Calculated properties

| Formula | Symmetry | Theory | Formation energy from the elements [eV/atom] |
|---|---|---|---|
| HfNbVSi6 | P2, no. 3 | DFT-PBE | -0.48 |